Calculated properties

[PET-OMAD-S (machine-learned potential)] GeTiO4 [Cmmm], (100) surface, 13.0 Å film: surface formation energy = 0.6 J/m^2
[DFT-PBEsol] (001) pyrite-type nickel disulphide surface, 5.5 Å thick: surface formation energy = 0.4 J/m^2